Simulation summary

Calculations on KCuSe in P6₃/mmc, No. 194 (temperature: 300) with PET-OMAD, anharmonic (SCPH), static frequency at 300 K (on a structure that the potential relaxed and DFT didn't) yield a lowest static optical phonon frequency at Γ (SCPH, ML potential, 300 K) of 46 1/cm.